Computed values

| Compound | Case | Functional | Remark | Result |
|---|---|---|---|---|
| amorphous InGaZnO4 of low density (5.53 g/cm³) | O atom (bonded to 1 In, 1 Ga and 1 Zn; 3.81 Å from the defect) at interstitial H (charge +1; as a hydroxyl; nearest metals Ga at 2.4 Å, In at 2.7 Å, Ga at 2.8 Å, Zn at 2.9 Å and Ga at 2.9 Å) | HSE06 on r2SCAN geometries | such values missed their lab check; a learned potential made the glass | ¹⁷O quadrupole coupling C_Q (eQV_zz/h) -4.72 MHz |
| wurtzite AlN doped with 16.7% B on the cation sites | (0001)-oriented film at +2% epitaxial strain, biaxial, one Al₄₀B₈N₄₈ special quasirandom structure, uniform switching through the hexagonal layered (h-BN-type) phase | DFT-r2SCAN | not checked against measurements | activation barrier for ferroelectric switching 290.4 meV per formula unit; energy of the switched state referenced to the as-built state, dopants staying on the same sites -0.2 meV per formula unit |